DFT results

Compound  Symmetry  System  Functional  Result
Nb8V2Tc4O7  P4/mmm  -  r²SCAN, with independent particles  film's extinction coefficient k at 365 nm 2.75; film's refractive index n at 365 nm 3.00
Ca2Sc4SiSe5  P2/m  (11-2)-oriented surface  DFT-r2SCAN  surface energy 0.56 J/m²